Computed values

Compound  Space group  Case  Method  DOS within ~0.4 eV of E_F [states/eV per atom]
Ti₃Ta₃Al₂C₄  P3m1  Ga at the Al position (GaAl) (next to 6 Al and 6 Ta), 1 out of 8  GGA-PBE  0.318